Ta$_{5}$Pt [Cmmm] was studied in PBEsol, where its density of electronic states g(E) within roughly 0.4 eV on either side of the Fermi level equals 0.817 states/eV per atom.